Calculated properties

reaction CuI* → Cu* + I* on Al-terminated θ-CuAl2(001) precovered with 6.8 I per nm², slab area 1.46 × 10⁻¹⁴ cm² per cell / rev-vdW-DF2 (remark: the saddle has no imaginary mode on a rigid slab; the surface itself rearranges; the saddle is mainly another motion than the bond's breaking; a reactant or product has no intact minimum) / length of the breaking Cu-I bond in the transition state: 2.74 Å / net adsorbate charge at the transition state from Bader analysis: -1.32 e